compound	system	theory	remark	energy change on moving the solute from a substitutional site in bulk NiSi to the segregation site [eV]
MnP-type NiSi with Ag substituted on Ni sites at the (110) twin boundary	Ni-site substitution, d = 2.9 Å from the GB plane, GB area per solute 0.68 nm²	r²SCAN	not checked against measurements	-0.02